{"formula": "diamond-cubic Ge", "sg": "Fd-3m", "case": "interstitial Mn", "xc": "r²SCAN", "r_min(Mn–Ge), charge state q = +2 [Å]": 2.53, "r_min(Mn–Ge), charge state q = +1 [Å]": 2.48, "r_min(Mn–Ge), charge state q = 0 [Å]": 2.47}